First-principles data

crystal & space group & case & functional & remark & result \\
\hline
Mg4ScAl3Cr4S16 & P2/m & (111) surface & r2SCAN meta-GGA & may be polar & surface energy 0.82 J/m² \\
Fe2WO6 & P42/mnm & ion: O, by: vacancy, directions: 1 & HSE06 (on a learned potential's structures, which DFT didn't relax again where its forces were small, with any size correction from that potential's own relaxations, and in HSE06's lattice) & - & migration barrier for O by vacancies along the easiest path, by HSE06 1.23 eV \\
Mg2TaN3 & C2/m & - & r2SCAN meta-GGA & - & formation energy -1.32 eV per atom \\
YPdSn2 & Cmcm & - & r2SCAN meta-GGA & - & density 7.91 g/cm³; energy above competing phases 38 meV/atom; cohesive energy 4.38 eV/atom; states at Fermi level 0.32 per eV per atom \\
Nb5AlC2 & Immm & - & r2SCAN meta-GGA & - & shear modulus 68 GPa; Young's modulus 184 GPa \\
aluminum monoselenide & R3m & - & HSE06 hybrid DFT & - & volume 28.0 Å³ per atom \\
Td-tantalum iridium telluride & - & - & r2SCAN+rVV10 & - & bulk modulus 38 GPa \\
Ti5Te4 & I4/m & - & DFT (PBEsol) & - & formation energy -0.74 eV per atom \\